Relaxed structures from a DFT study of a Si dangling bond (backed by two Si and one Ge) near the interface of SiO2 on Si0.5Ge0.5(001) strained to Si

They can include metastable forms and reference structures, such as a clean host or a free molecule. Learned potentials proposed many of the starting structures, and made any amorphous part.

A reaction's end (Ge44H7O69Si89, charge +1), relaxed in r2SCAN:
209
Lattice="10.8886 0 0 0 10.8886 0 0.5626 0.159 30.5215" pbc="T T T"
O 2.885 8.148 0.134
O 8.383 2.673 0.247
Si 4.387 4.147 0.643
Si 1.707 7.091 0.61
Si 3.952 9.311 0.636
Si 1.341 1.22 0.694
Si 7.296 1.537 0.764
Si 9.462 3.772 0.849
Si 9.183 9.118 0.769
Si 7.554 7.362 0.855
Si 2.801 5.393 1.884
Ge 5.725 2.791 2.041
Si 8.341 5.47 2.035
Ge 0.163 8.23 1.992
Ge 5.622 8.223 1.966
Si 2.825 10.866 2.009
Si 8.293 10.826 2.127
Ge 0.137 2.624 2.162
Ge 4.213 6.752 3.327
Ge 4.223 1.384 3.365
Si 1.541 4.077 3.408
Si 7.016 4.147 3.487
Ge 9.732 6.793 3.455
Si 1.508 9.555 3.452
Si 6.897 9.553 3.496
Ge 9.642 1.269 3.559
Si 2.897 2.76 4.8
Si 2.887 8.171 4.76
Si 8.316 8.191 4.813
Si 8.332 2.757 4.861
Ge 0.185 5.388 4.872
Ge 5.564 5.427 4.852
Ge 0.156 10.812 4.942
Ge 5.54 10.896 4.878
Ge 1.559 1.382 6.24
Ge 1.581 6.812 6.231
Ge 6.983 6.821 6.237
Si 4.167 9.507 6.231
Ge 6.975 1.389 6.257
Si 4.201 4.076 6.252
Si 9.669 4.061 6.27
Si 9.624 9.484 6.286
Si 8.308 5.404 7.633
Ge 5.585 8.21 7.648
Si 2.849 10.85 7.639
Ge 0.166 2.739 7.679
Ge 5.594 2.766 7.669
Si 2.879 5.417 7.658
Ge 0.158 8.165 7.656
Si 8.298 10.861 7.657
Ge 4.189 1.353 9.028
Ge 9.656 6.762 9.044
Ge 9.641 1.344 9.079
Si 1.553 4.079 9.068
Si 6.991 4.092 9.072
Ge 4.213 6.804 9.073
Si 1.519 9.526 9.059
Si 6.956 9.546 9.066
Si 8.306 8.166 10.406
Si 2.893 2.74 10.458
Si 8.311 2.751 10.483
Ge 5.61 5.414 10.485
Ge 11.039 5.379 10.467
Si 2.861 8.205 10.463
Ge 11.031 10.839 10.49
Ge 5.558 10.887 10.461
Si 9.602 9.476 11.829
Ge 1.566 1.355 11.867
Ge 6.919 1.401 11.886
Si 4.226 4.068 11.879
Si 9.668 4.062 11.896
Ge 1.546 6.777 11.856
Ge 7.012 6.812 11.881
Si 4.175 9.568 11.869
Ge 10.963 8.111 13.22
Ge 5.59 8.242 13.212
Si 8.223 10.801 13.182
Ge 11.072 2.723 13.278
Si 2.912 5.409 13.266
Si 8.346 5.412 13.298
Si 2.869 10.885 13.334
Ge 5.566 2.791 13.384
Ge 9.604 1.243 14.514
Ge 4.269 6.847 14.634
Si 1.461 9.438 14.564
Si 1.594 4.072 14.666
Si 6.919 9.536 14.682
Ge 4.176 1.392 14.833
Si 7.024 4.143 14.754
Ge 9.649 6.772 14.771
Si 10.937 10.715 15.869
Si 8.377 2.654 15.98
Si 2.803 8.163 15.978
Ge 11.131 5.378 16.108
Ge 5.816 5.704 16.127
Si 8.275 8.233 16.086
Si 3.025 2.989 16.229
Ge 5.621 10.883 16.187
O 1.088 0.886 16.565
Si 10.084 3.597 17.262
Si 7.318 1.159 17.435
Si 4.233 4.597 17.366
Si 1.832 6.576 17.409
Si 3.978 9.6 17.365
Si 9.445 9.748 17.383
Si 0.811 1.987 17.722
O 2.304 2.642 17.721
Ge 6.951 7.177 17.772
O 3.072 5.63 17.923
O 8.415 10.922 17.928
H 3.066 10.55 18.062
O 5.016 3.963 18.647
H 9.658 3.985 18.619
O 6.81 1.996 18.745
O 1.118 7.201 18.735
O 10 8.954 18.712
Si 5.352 8.553 18.883
O 11.232 1.165 19.04
Si 6.326 3.397 19.394
O 7.551 4.468 19.429
O 9.6 6.402 19.479
Si 10.64 7.658 19.457
Si 8.016 6.021 19.649
O 5.954 9.844 19.732
O 4.774 7.522 20.036
Si 10.924 1.215 20.62
O 5.853 3.114 20.901
O 9.33 1.164 20.973
O 11.035 8.121 20.96
O 0.664 2.593 21.153
O 7.739 6.325 21.242
Si 5.638 10.413 21.218
O 4.64 0.792 21.27
O 0.692 10.764 21.277
O 3.253 2.971 21.522
Si 4.565 7.679 21.635
Si 4.712 2.341 21.735
O 1.581 4.97 21.864
Si 10.912 9.426 21.903
O 7.026 10.912 21.86
Si 1.768 3.35 22.043
O 3.035 7.281 21.979
Si 8.587 0.259 22.103
O 4.929 9.207 22.05
O 9.33 9.709 22.151
O 5.513 6.686 22.485
Si 7.004 6.108 22.668
Si 2.329 6.071 22.78
O 6.973 4.556 23.153
O 5.205 2.509 23.277
O 0.733 9.144 23.323
O 8.747 0.991 23.534
O 1.485 2.857 23.558
O 3.479 5.235 23.567
O 1.36 6.669 23.923
O 7.701 6.958 23.872
Si 6.191 3.493 24.102
H 1.952 3.275 24.287
Si 0.666 8.017 24.467
O 10.043 7.627 24.823
Si 8.11 1.232 24.985
O 7.208 2.575 24.965
Si 3.909 5.134 25.103
O 5.31 4.345 25.172
Si 8.562 7.204 25.203
O 7.229 10.816 25.429
O 2.707 4.28 25.795
O 4.062 6.595 25.774
O 1.361 8.567 25.804
O 9.349 1.474 26.006
O 8.612 5.79 26.061
O 7.969 8.36 26.178
O 5.46 8.852 26.184
H 2.812 10.582 26.329
Si 6.908 9.568 26.41
O 0.77 2.734 26.725
Si 4.556 7.684 26.857
Si 2.146 9.42 26.925
Si 2.08 3.598 27.113
Si 10.172 2.223 27.159
O 9.323 3.597 27.526
Si 9.079 5.178 27.457
O 3.28 8.401 27.543
O 3.234 2.672 27.757
O 5.512 4.107 27.907
O 5.453 6.829 27.948
O 6.951 10.15 27.928
O 1.717 4.779 28.149
O 10.272 6.034 28.129
O 1.107 9.941 28.056
O 5.43 1.43 28.253
O 10.354 1.165 28.372
Si 4.659 2.817 28.494
O 7.722 5.516 28.515
Si 5.975 5.471 28.61
Si 6.206 0.211 29.006
Si 0.646 5.545 29.073
Si 11.034 10.745 29.078
H 7.985 6.222 29.208
O 9.928 9.723 29.693
O 1.418 6.755 29.797
O 5.139 10.199 29.826
H 7.845 7.351 29.894
O 7.293 0.91 29.966
O 4.453 3.187 30.055
O 10.875 4.505 30.096
H 2.489 2.248 30.192
O 5.741 5.436 30.198
O 0.96 0.323 30.386

A reaction's end (Ge44H7O69Si89, charge +1), relaxed in r2SCAN:
209
Lattice="10.8886 0 0 0 10.8886 0 0.5626 0.159 30.5215" pbc="T T T"
H 5.52 6.074 0.122
O 2.896 8.126 0.133
O 8.377 2.671 0.243
Si 1.692 7.084 0.583
Si 3.944 9.31 0.633
Si 1.324 1.217 0.708
Si 7.299 1.53 0.748
Si 4.322 4.069 0.743
Si 9.165 9.124 0.744
Si 9.458 3.774 0.838
Si 7.546 7.353 0.801
Si 2.769 5.406 1.909
Si 8.333 5.477 2.018
Ge 0.146 8.223 1.969
Ge 5.621 8.221 1.962
Si 2.81 10.856 2.009
Ge 5.744 2.761 2.075
Si 8.284 10.819 2.121
Ge 0.111 2.616 2.171
Ge 4.213 6.753 3.337
Ge 4.208 1.363 3.378
Si 1.522 4.056 3.421
Ge 9.727 6.785 3.445
Si 1.491 9.541 3.444
Si 7.026 4.155 3.492
Si 6.896 9.545 3.497
Ge 9.628 1.256 3.567
Si 2.891 2.751 4.809
Si 2.872 8.166 4.761
Si 8.316 8.182 4.809
Si 8.325 2.75 4.867
Ge 0.175 5.386 4.873
Ge 5.562 5.42 4.857
Ge 0.148 10.799 4.942
Ge 5.539 10.882 4.885
Ge 1.549 1.371 6.242
Ge 1.574 6.805 6.235
Ge 6.981 6.819 6.239
Si 4.157 9.498 6.234
Ge 6.968 1.384 6.262
Si 4.196 4.07 6.256
Si 9.663 4.055 6.273
Si 9.617 9.476 6.288
Si 8.304 5.399 7.635
Ge 5.58 8.205 7.649
Si 2.843 10.844 7.642
Ge 0.161 2.734 7.681
Ge 5.589 2.761 7.674
Si 2.875 5.412 7.66
Ge 0.152 8.16 7.659
Si 8.294 10.857 7.659
Ge 4.183 1.347 9.03
Ge 9.652 6.757 9.047
Ge 9.637 1.34 9.081
Si 1.549 4.073 9.069
Si 6.987 4.088 9.074
Ge 4.209 6.8 9.076
Si 1.514 9.521 9.062
Si 6.952 9.542 9.067
Si 8.303 8.163 10.407
Si 2.89 2.737 10.46
Si 8.309 2.749 10.485
Ge 5.609 5.412 10.488
Ge 11.037 5.375 10.469
Si 2.859 8.202 10.464
Ge 11.029 10.837 10.492
Ge 5.556 10.885 10.463
Si 9.598 9.475 11.829
Ge 1.564 1.353 11.869
Ge 6.916 1.4 11.886
Si 4.224 4.065 11.88
Si 9.666 4.06 11.898
Ge 1.544 6.775 11.857
Ge 7.011 6.811 11.883
Si 4.173 9.565 11.87
Ge 10.962 8.111 13.219
Ge 5.59 8.241 13.213
Si 8.22 10.801 13.182
Ge 11.072 2.723 13.279
Si 2.913 5.409 13.265
Si 8.346 5.412 13.299
Si 2.869 10.884 13.335
Ge 5.565 2.791 13.386
Ge 9.602 1.243 14.511
Ge 4.272 6.845 14.635
Si 1.461 9.437 14.563
Si 1.596 4.074 14.666
Si 6.918 9.538 14.683
Ge 4.177 1.391 14.835
Si 7.023 4.146 14.755
Ge 9.647 6.775 14.772
Si 10.939 10.719 15.866
Si 8.378 2.655 15.976
Si 2.806 8.163 15.975
Ge 11.133 5.383 16.105
Ge 5.821 5.708 16.131
Si 8.276 8.238 16.087
Si 3.03 2.993 16.228
Ge 5.62 10.884 16.19
O 1.091 0.896 16.55
Si 10.085 3.603 17.255
Si 7.32 1.163 17.434
Si 4.239 4.598 17.37
Si 1.837 6.578 17.406
Si 3.977 9.599 17.367
Si 9.448 9.754 17.381
Si 0.812 1.995 17.71
O 2.306 2.647 17.717
Ge 6.954 7.185 17.777
O 3.075 5.631 17.92
O 8.417 10.926 17.925
H 3.06 10.551 18.055
H 9.66 3.989 18.613
O 6.818 2.005 18.74
O 5.023 3.968 18.651
O 1.125 7.209 18.727
O 10.006 8.96 18.707
Si 5.348 8.556 18.893
O 11.226 1.173 19.022
Si 6.336 3.404 19.397
O 7.559 4.478 19.426
O 9.61 6.41 19.473
Si 10.65 7.667 19.455
Si 8.026 6.03 19.65
O 5.942 9.854 19.732
O 4.778 7.524 20.047
Si 10.94 1.228 20.608
O 5.874 3.114 20.904
O 9.35 1.174 20.974
O 11.053 8.134 20.952
O 0.688 2.607 21.128
O 7.75 6.343 21.237
Si 5.653 10.413 21.23
O 0.723 10.779 21.248
O 4.664 0.797 21.303
O 3.275 2.983 21.513
Si 4.73 2.353 21.747
Si 4.578 7.675 21.65
O 7.057 10.894 21.847
O 1.595 4.976 21.872
Si 10.953 9.444 21.893
Si 1.787 3.354 22.034
O 3.049 7.281 21.999
Si 8.612 0.265 22.105
O 4.948 9.204 22.061
O 9.376 9.727 22.165
O 5.528 6.678 22.491
Si 7.03 6.121 22.673
Si 2.332 6.075 22.799
O 7.013 4.564 23.144
O 5.215 2.546 23.288
O 0.812 9.167 23.292
O 8.747 1.008 23.531
O 1.502 2.838 23.539
O 3.475 5.239 23.594
O 1.345 6.679 23.924
O 7.727 6.976 23.866
Si 6.222 3.518 24.104
H 1.982 3.227 24.276
Si 0.687 8.056 24.45
O 10.042 7.754 24.778
Si 8.108 1.231 24.984
O 7.217 2.584 24.972
Si 3.928 5.13 25.123
O 5.362 4.397 25.171
Si 8.6 7.23 25.197
O 7.213 10.817 25.406
O 2.775 4.211 25.81
O 4.036 6.589 25.807
O 1.395 8.591 25.787
O 9.337 1.444 26.016
O 8.732 5.821 26.018
O 7.963 8.366 26.175
O 5.45 8.85 26.164
H 2.814 10.619 26.346
Si 6.899 9.568 26.391
O 0.786 2.681 26.65
Si 4.547 7.697 26.862
Si 2.152 9.445 26.923
Si 10.182 2.232 27.132
Si 2.054 3.568 27.098
O 9.395 3.617 27.488
Si 9.023 5.194 27.474
O 3.284 8.433 27.553
O 3.144 2.625 27.838
O 5.32 4.155 27.925
O 6.917 10.172 27.905
O 5.44 6.858 27.968
O 1.651 4.773 28.087
O 1.101 9.946 28.052
O 10.218 6.045 28.186
O 5.401 1.459 28.279
O 7.644 5.359 28.336
O 10.372 1.191 28.369
Si 4.583 2.819 28.516
Si 6.063 5.468 28.458
Si 6.185 0.222 28.995
Si 0.61 5.536 29.052
Si 11.033 10.765 29.064
O 9.917 9.751 29.683
O 1.434 6.727 29.772
O 5.127 10.207 29.828
H 7.76 7.243 29.898
O 7.279 0.909 29.96
O 4.444 3.196 30.09
O 10.926 4.481 30.122
H 2.482 2.266 30.234
O 5.74 5.442 30.17
O 0.965 0.322 30.381

A reaction's end (Ge44H7O69Si89, charge +1), relaxed in r2SCAN:
209
Lattice="10.8886 0 0 0 10.8886 0 0.5626 0.159 30.5215" pbc="T T T"
O 2.87 8.147 0.138
O 8.368 2.654 0.251
Si 1.717 7.083 0.643
Si 3.943 9.312 0.637
Si 1.318 1.211 0.712
Si 4.401 4.143 0.658
Si 7.27 1.527 0.767
Si 7.508 7.334 0.776
Si 9.148 9.086 0.752
Si 9.43 3.754 0.869
Si 2.813 5.385 1.903
Si 8.317 5.483 2.015
Ge 0.139 8.223 1.986
Ge 5.624 8.22 1.951
Si 2.816 10.864 2.013
Ge 5.72 2.785 2.063
Si 8.282 10.81 2.111
Ge 0.121 2.621 2.177
Ge 4.217 6.762 3.33
Ge 4.216 1.377 3.373
Si 1.534 4.073 3.415
Ge 9.717 6.779 3.449
Si 1.496 9.547 3.447
Si 7.021 4.146 3.488
Si 6.888 9.544 3.49
Ge 9.623 1.255 3.558
Si 2.891 2.755 4.805
Si 2.881 8.17 4.76
Si 8.309 8.185 4.808
Si 8.327 2.753 4.865
Ge 0.177 5.387 4.872
Ge 5.564 5.426 4.85
Ge 0.147 10.805 4.939
Ge 5.539 10.889 4.878
Ge 1.55 1.376 6.239
Ge 1.575 6.811 6.231
Ge 6.98 6.819 6.239
Si 4.162 9.505 6.232
Ge 6.968 1.386 6.258
Si 4.198 4.076 6.251
Si 9.667 4.056 6.272
Si 9.616 9.479 6.283
Si 8.307 5.402 7.633
Ge 5.582 8.208 7.648
Si 2.845 10.848 7.639
Ge 0.164 2.737 7.681
Ge 5.591 2.767 7.669
Si 2.876 5.417 7.657
Ge 0.154 8.165 7.655
Si 8.295 10.86 7.656
Ge 4.185 1.353 9.027
Ge 9.655 6.761 9.044
Ge 9.639 1.343 9.079
Si 1.552 4.078 9.068
Si 6.989 4.092 9.072
Ge 4.21 6.804 9.074
Si 1.516 9.525 9.059
Si 6.954 9.545 9.065
Si 8.306 8.167 10.405
Si 2.893 2.742 10.458
Si 8.311 2.752 10.484
Ge 5.61 5.416 10.486
Ge 11.04 5.38 10.467
Si 2.861 8.206 10.464
Ge 11.031 10.84 10.49
Ge 5.558 10.889 10.46
Si 9.602 9.478 11.828
Ge 1.568 1.357 11.867
Ge 6.918 1.403 11.885
Si 4.227 4.07 11.879
Si 9.669 4.064 11.896
Ge 1.546 6.778 11.857
Ge 7.013 6.815 11.881
Si 4.176 9.57 11.869
Ge 10.966 8.115 13.22
Ge 5.593 8.245 13.212
Si 8.224 10.804 13.181
Ge 11.076 2.728 13.277
Si 2.916 5.413 13.266
Si 8.348 5.416 13.297
Si 2.872 10.888 13.334
Ge 5.567 2.794 13.384
Ge 9.608 1.246 14.509
Ge 4.275 6.851 14.635
Si 1.466 9.441 14.564
Si 1.599 4.077 14.667
Si 6.921 9.541 14.683
Ge 4.179 1.396 14.835
Si 7.026 4.148 14.752
Ge 9.65 6.779 14.771
Si 10.942 10.721 15.866
Si 8.382 2.659 15.973
Si 2.811 8.169 15.978
Ge 11.137 5.389 16.105
Ge 5.822 5.708 16.129
Si 8.278 8.24 16.088
Si 3.031 2.995 16.231
Ge 5.625 10.889 16.189
O 1.091 0.895 16.56
Si 10.086 3.61 17.253
Si 7.326 1.167 17.431
Si 4.242 4.601 17.372
Si 1.841 6.581 17.407
Si 3.984 9.606 17.37
Si 9.451 9.756 17.381
Si 0.811 2.001 17.712
O 2.306 2.65 17.722
Ge 6.954 7.185 17.776
O 3.078 5.634 17.924
O 8.421 10.928 17.927
H 3.069 10.556 18.063
H 9.659 3.993 18.611
O 6.827 2.01 18.74
O 5.028 3.974 18.655
O 1.13 7.211 18.731
O 10.01 8.966 18.712
Si 5.352 8.558 18.894
O 11.219 1.183 19.028
Si 6.342 3.407 19.395
O 7.563 4.482 19.441
O 9.614 6.416 19.483
Si 10.655 7.671 19.455
Si 8.029 6.036 19.651
O 5.96 9.845 19.746
O 4.77 7.53 20.048
Si 10.935 1.235 20.611
O 5.877 3.109 20.903
O 9.347 1.177 20.992
O 11.06 8.139 20.954
O 0.678 2.615 21.137
O 7.756 6.351 21.244
Si 5.66 10.408 21.239
O 4.667 0.79 21.303
O 0.722 10.788 21.253
O 3.274 2.978 21.495
Si 4.729 2.349 21.735
Si 4.574 7.676 21.65
O 1.601 4.974 21.88
Si 10.959 9.449 21.892
O 7.057 10.894 21.872
Si 1.792 3.352 22.03
O 3.046 7.285 22.011
Si 8.614 0.261 22.119
O 4.955 9.199 22.072
O 9.381 9.725 22.174
O 5.519 6.666 22.484
Si 7.02 6.114 22.665
Si 2.332 6.076 22.807
O 7.018 4.558 23.141
O 5.201 2.548 23.281
O 0.82 9.176 23.296
O 1.525 2.831 23.538
O 8.76 0.993 23.554
O 3.473 5.246 23.61
O 1.336 6.679 23.928
O 7.698 6.971 23.879
Si 6.212 3.515 24.093
H 2.032 3.21 24.262
Si 0.687 8.06 24.444
O 10.032 7.764 24.76
Si 8.091 1.223 24.992
O 7.205 2.576 24.963
Si 3.935 5.128 25.137
O 5.369 4.4 25.164
Si 8.589 7.253 25.18
O 7.211 10.8 25.412
O 2.783 4.186 25.806
O 4.025 6.577 25.836
O 1.36 8.576 25.808
O 8.778 5.844 26.023
O 9.297 1.472 26.05
O 7.98 8.364 26.203
O 5.46 8.82 26.183
H 2.805 10.607 26.316
Si 6.891 9.563 26.414
O 0.793 2.633 26.635
Si 4.554 7.673 26.902
Si 2.156 9.44 26.919
Si 10.198 2.207 27.147
Si 2.051 3.54 27.078
Si 8.899 5.136 27.443
O 9.484 3.656 27.52
O 3.278 8.43 27.553
O 3.113 2.644 27.883
O 5.284 4.162 27.926
O 6.914 10.182 27.916
O 1.542 4.786 27.994
O 5.426 6.85 28.01
O 1.105 9.945 28.05
O 5.377 1.46 28.262
O 7.594 5.34 28.321
O 10.163 6.112 28.254
H 9.972 7.063 28.342
O 10.37 1.172 28.383
Si 4.575 2.83 28.547
Si 5.993 5.459 28.608
Si 6.162 0.236 29
Si 0.678 5.481 29.129
Si 11.035 10.741 29.084
O 9.94 9.676 29.661
O 1.441 6.704 29.8
O 5.107 10.209 29.819
H 7.791 7.263 29.854
O 7.259 0.923 29.959
O 4.429 3.146 30.126
O 10.862 4.441 30.081
H 2.44 2.244 30.203
O 5.758 5.394 30.208
O 0.938 0.303 30.408

A reaction's end (Ge44H7O69Si89, charge +1), relaxed in r2SCAN:
209
Lattice="10.8886 0 0 0 10.8886 0 0.5626 0.159 30.5215" pbc="T T T"
O 2.925 8.116 0.132
O 8.428 2.614 0.236
Si 4.422 4.155 0.625
Si 1.741 7.051 0.577
Si 3.988 9.281 0.614
Si 1.359 1.166 0.682
Si 7.314 1.507 0.742
Si 9.526 3.697 0.814
Si 9.236 9.113 0.768
Si 7.668 7.325 1.117
Si 2.826 5.377 1.878
Ge 5.742 2.775 2.024
Si 8.357 5.329 2.038
Ge 0.216 8.224 1.958
Ge 5.649 8.193 2
Si 2.853 10.832 1.998
Si 8.292 10.798 2.129
Ge 0.173 2.574 2.163
Ge 4.209 1.401 3.344
Ge 4.202 6.741 3.336
Si 1.528 4.084 3.385
Ge 9.668 6.851 3.386
Si 1.522 9.549 3.449
Si 7.003 4.101 3.514
Si 6.88 9.581 3.524
Ge 9.64 1.254 3.552
Si 2.879 2.774 4.794
Ge 0.144 5.39 4.836
Si 2.887 8.167 4.765
Si 8.287 8.214 4.831
Ge 5.511 0.034 4.884
Si 8.332 2.728 4.876
Ge 5.561 5.421 4.854
Ge 0.155 10.802 4.935
Ge 1.556 1.378 6.229
Ge 1.549 6.812 6.209
Ge 6.977 6.814 6.241
Si 4.161 9.509 6.234
Ge 6.965 1.382 6.273
Si 4.195 4.072 6.25
Si 9.655 4.061 6.261
Si 9.627 9.484 6.292
Si 2.858 5.409 7.645
Si 8.303 5.402 7.638
Ge 5.581 8.212 7.648
Si 2.844 10.85 7.64
Ge 0.171 2.742 7.671
Ge 5.592 2.77 7.677
Ge 0.156 8.165 7.663
Si 8.292 10.854 7.664
Ge 4.183 1.355 9.028
Ge 9.652 6.763 9.046
Ge 9.631 1.356 9.071
Si 1.546 4.08 9.069
Si 6.982 4.099 9.078
Ge 4.192 6.81 9.06
Si 1.513 9.533 9.062
Si 6.95 9.543 9.072
Si 8.302 8.166 10.41
Si 2.89 2.742 10.46
Si 8.305 2.757 10.487
Ge 5.596 5.423 10.481
Ge 11.035 5.382 10.471
Si 2.855 8.212 10.465
Ge 11.024 10.849 10.487
Ge 5.554 10.892 10.464
Si 9.596 9.483 11.828
Ge 1.561 1.36 11.868
Ge 6.914 1.406 11.888
Si 4.221 4.073 11.88
Si 9.664 4.066 11.899
Ge 1.542 6.782 11.858
Ge 7.004 6.817 11.882
Si 4.172 9.572 11.87
Ge 10.961 8.119 13.221
Ge 5.588 8.249 13.216
Si 8.219 10.806 13.184
Ge 11.071 2.73 13.281
Si 2.912 5.416 13.268
Si 8.341 5.417 13.299
Si 2.867 10.889 13.335
Ge 5.564 2.798 13.387
Ge 9.602 1.248 14.513
Ge 4.272 6.851 14.638
Si 1.461 9.443 14.566
Si 1.594 4.08 14.667
Si 6.917 9.544 14.687
Ge 4.175 1.397 14.834
Si 7.022 4.151 14.758
Ge 9.643 6.781 14.771
Si 10.939 10.724 15.869
Si 8.379 2.661 15.978
Si 2.808 8.17 15.979
Ge 11.13 5.388 16.106
Ge 5.822 5.716 16.135
Si 8.274 8.242 16.091
Si 3.029 2.999 16.229
Ge 5.619 10.89 16.192
O 1.09 0.902 16.553
Si 10.086 3.607 17.259
Si 7.32 1.168 17.435
Si 4.24 4.603 17.371
Si 1.835 6.583 17.407
Si 3.98 9.604 17.375
Si 9.449 9.757 17.384
Si 0.814 1.998 17.718
O 2.307 2.652 17.717
Ge 6.956 7.188 17.784
O 3.073 5.635 17.918
O 8.417 10.93 17.922
H 3.06 10.557 18.056
O 5.025 3.972 18.648
H 9.658 3.996 18.614
O 6.818 2.01 18.738
O 1.124 7.213 18.727
O 10.006 8.962 18.706
Si 5.353 8.562 18.902
O 11.231 1.175 19.029
Si 6.336 3.408 19.399
O 7.56 4.481 19.423
O 9.611 6.414 19.474
Si 10.65 7.671 19.459
Si 8.029 6.031 19.661
O 5.955 9.858 19.735
O 4.784 7.529 20.052
Si 10.943 1.233 20.617
O 5.872 3.118 20.902
O 9.351 1.181 20.975
O 11.056 8.139 20.953
O 0.69 2.615 21.13
O 7.756 6.336 21.246
Si 5.658 10.422 21.233
O 4.662 0.801 21.289
O 0.721 10.783 21.259
O 3.275 2.986 21.504
Si 4.728 2.354 21.743
Si 4.585 7.682 21.659
O 1.604 4.982 21.877
Si 10.948 9.447 21.9
O 7.056 10.915 21.852
Si 1.791 3.361 22.038
O 3.056 7.286 22.003
Si 8.614 0.272 22.109
O 4.955 9.212 22.062
O 9.368 9.727 22.152
O 5.539 6.688 22.496
Si 7.034 6.116 22.686
Si 2.342 6.08 22.808
O 7.004 4.556 23.142
O 5.211 2.537 23.282
O 0.794 9.166 23.303
O 8.77 1.006 23.536
O 1.512 2.838 23.54
O 3.486 5.246 23.599
O 1.353 6.684 23.928
O 7.738 6.96 23.879
Si 6.216 3.509 24.105
H 1.983 3.234 24.28
Si 0.686 8.052 24.462
O 10.048 7.731 24.799
Si 8.108 1.222 24.983
O 7.216 2.572 24.96
Si 3.928 5.122 25.135
O 5.355 4.379 25.171
Si 8.601 7.213 25.219
O 7.207 10.8 25.368
O 2.76 4.196 25.791
O 4.033 6.574 25.828
O 1.399 8.598 25.791
O 9.321 1.441 26.036
O 8.724 5.815 26.052
O 7.968 8.37 26.175
O 5.448 8.83 26.181
Si 6.891 9.565 26.373
H 2.818 10.616 26.382
O 0.776 2.675 26.673
Si 4.559 7.667 26.898
Si 2.161 9.43 26.94
Si 2.056 3.565 27.096
Si 10.169 2.231 27.15
O 9.386 3.614 27.521
Si 8.995 5.194 27.519
O 3.285 8.416 27.568
O 3.15 2.638 27.839
O 5.346 4.158 27.93
O 6.927 10.214 27.867
O 5.44 6.844 28
O 1.655 4.79 28.064
O 1.096 9.92 28.069
O 10.212 6.045 28.215
O 5.388 1.461 28.289
O 10.364 1.171 28.378
O 7.649 5.385 28.397
Si 4.593 2.844 28.526
Si 6.053 5.466 28.596
Si 6.193 0.234 28.976
Si 0.622 5.535 29.044
H 8.071 8.043 29.128
Si 11.022 10.743 29.067
H 7.335 8.014 29.255
O 9.904 9.723 29.697
O 1.445 6.718 29.784
O 5.173 10.174 29.817
O 7.293 0.897 29.954
O 4.427 3.167 30.11
O 10.967 4.459 30.116
H 2.488 2.198 30.18
O 5.767 5.425 30.206
O 0.936 0.287 30.405
